Computed values

At the PBEsol level, the band of the rock of CH3 bonded to C (mixed with the rock of CH3 bonded to N; rock of CH2 bonded to C and N; the higher in wavenumber of 2 such; one mode per cell) at the reacting site after the step O-H* + (O)2Hf(NEtMe)2* → (O)3Hf(NEtMe)* + HNEtMe (earlier: Hf(NEtMe)4 binds at O-H and loses NEtMe as HNEtMe, then the grafted group loses NEtMe as HNEtMe to another O-H) on SiO2 (amorphous, surface OH: 4.1 nm⁻²) (cell area 1.5 nm²) (remark: not checked against measurements; one small patch, and a learned potential made the glass; the product may have lower forms; rough, from few k-points) shows an in-plane infrared intensity I_x + I_y per cell of 5.5 km/mol.